Calculated properties

## bare Ge(100), with buckled dimers (p(2×2)), surface Ge atom (bonded to 3 Ge, and to C of the adsorbate; 0.4 Å below the adsorbate-free surface's top heavy atom; one of 2 alike) beside the adsorbed product of the step InMe2* → InMe* + Me* (earlier: InMe3 dissociates at its bond to Me), coverage 0.78 per nm²
r²SCAN+rVV10 results
remark: the product may have lower forms
lower end of the Ge–Ge bond-length range: 2.44 Å
max. Ge-Ge bond distance: 2.52 Å
r(Ge_surf–C_ads): 1.97 Å